At the DFT-r2SCAN level, Al (Fm-3m) (in compression along [110], other stresses relaxed) shows a volumetric strain (expansion positive) under 0.8% compressive strain of -0.3 %, a volumetric strain (expansion positive) under 2% compressive strain of -0.8 %, a volumetric strain (expansion positive) under 4% compressive strain of -1.6 %, a volumetric strain (expansion positive) under 6% compressive strain of -2.4 %, a volumetric strain (expansion positive) under 8% compressive strain of -3.3 % and a volumetric strain (expansion positive) under 10% compressive strain of -4.2 %. According to DFT-r2SCAN, LiTaO3 (R3c) (LiNbO3-type structure, in shear on (01-12) along [0-111], other stresses relaxed) has a ΔV/V0 at shear strain γ = 1.4% of -0.1 %, a ΔV/V0 at shear strain γ = 3.5% of -0.2 %, a ΔV/V0 at shear strain γ = 7% of -0.5 %, a ΔV/V0 at shear strain γ = 10.5% of -0.5 %, a ΔV/V0 at shear strain γ = 14% of -0.3 % and a ΔV/V0 at shear strain γ = 17.5% of 0.8 %. According to DFT-r2SCAN, SiC (P63mc) (4H polytype, in uniaxial strain normal to (10-10), lateral lattice held) has a relative change in volume ΔV/V0 under 16.8% tensile strain of 16.8 %, a relative change in volume ΔV/V0 under 18% tensile strain of 18.0 %, a relative change in volume ΔV/V0 under 19.5% tensile strain of 19.5 % and a relative change in volume ΔV/V0 under 21% tensile strain of 21.0 %. According to DFT-r2SCAN, an ordered alloy with B substituting for 1 of 8 Ga atoms in GaAs (F-43m) (neutral Ga7BAs8 cell of symmetry F-43m, in tension along [111], other stresses relaxed) has a relative change in volume ΔV/V0 under 1% tensile strain of 0.7 %, a relative change in volume ΔV/V0 under 2.5% tensile strain of 1.7 %, a relative change in volume ΔV/V0 under 5% tensile strain of 3.4 %, a relative change in volume ΔV/V0 under 7.5% tensile strain of 5.4 %, a relative change in volume ΔV/V0 under 8.8% tensile strain of 6.3 % and a relative change in volume ΔV/V0 under 10% tensile strain of 7.4 %.